First-principles data

HSE06 on r2SCAN+rVV10 geometries run on ZnO:Al with compensating cation vacancies, layered hexagonal with the layers fixed flat, cation-site fractions 12.5% Al and 6.25% vacant, fully relaxed, single Zn39Al6O48 SQS (remark: not checked against measurements) finished: energy relative to the wurtzite phase = 77.6 meV per formula unit
HSE06 on r2SCAN+rVV10 geometries run on rs-Al0.75Sc0.25N with 2.08 cation% Mg and 2.08 cation% Zr, fully relaxed, single Al34Sc12ZrMgN48 SQS (remark: the same calculation in r2SCAN+rVV10 missed its lab check) finished: energy relative to the wurtzite phase = 152.8 meV per formula unit